Computed values

Crystal; System; Functional; Remark; Result
InMe3 adsorbed on α-cristobalite SiO2(101) with 4.9 single silanols per nm²; coverage 0.61 per nm², intact; RPBE-D3//r2SCAN+rVV10; the same calculation in r2SCAN+rVV10 missed its lab check; adsorption energy E_ads (negative = exothermic) -0.62 eV
atomic I adsorbed on Si/Ti-terminated C54-TiSi2(131) (axes a < b < c); -; RPBE//rev-vdW-DF2; the same calculation in rev-vdW-DF2 missed its lab check; "E_ads (negative if bound) -2.70 eV; formation energy ΔEf with respect to gaseous HI and H₂ -1.66 eV"
SiH(NMe2)3 adsorbed on amorphous Al2O3 with 7.2 OH per nm²; coverage 0.90 per nm², intact; RPBE-D3//r2SCAN+rVV10; "not checked against measurements; one small patch, and a learned potential made the glass; the surface is metastable, as it has a lower form"; adsorption energy E_ads (negative = exothermic) -1.39 eV
HfCl₄ on Ge(111) whose top Ge atoms each carry one H; coverage 0.80 per nm², intact; rev-vdW-DF2//r2SCAN+rVV10; not checked against measurements; adsorption energy E_ads (negative = exothermic) -0.37 eV
AlH3(N(CH3)3) adsorbed on Al-terminated RuAl(100) precovered with 22.3 Ru per nm²; 1.07 nm² cell; optB88-vdW//rev-vdW-DF2; "the same calculation in rev-vdW-DF2 missed its lab check on clean surfaces; a bond is so stretched that an adsorbate may be little more than its pieces; the program warned about an electronic state; a pose with a barely broken bond is lower; an adsorbed state may be short-lived; it may split as it lands; the layer is metastable"; "E_ads (negative if bound) -5.48 eV; ΔΔE_ads vs. clean surface (positive = weaker binding) -3.41 eV"
HCOOH on amorphous Si₃N₄ (4.3 NH₂ and 4.3 NH per nm²); coverage 0.86 per nm², intact; r2SCAN+rVV10; "not checked against measurements; one small patch, and a learned potential made the glass; the surface is metastable, as it has a lower form"; adsorption energy E_ads (negative = exothermic) -1.02 eV
EtCOOH adsorbed on W(110), with half a layer of O in threefold hollows (2×1); coverage 0.88 per nm², intact; rev-vdW-DF2; not checked against measurements; adsorption energy E_ads (negative = exothermic) -1.21 eV
adsorbed H₂S on clean InP(110); coverage 0.68 per nm², intact; rev-vdW-DF2//r2SCAN+rVV10; the same calculation in r2SCAN+rVV10 missed its lab check; adsorption energy E_ads (negative = exothermic) -0.79 eV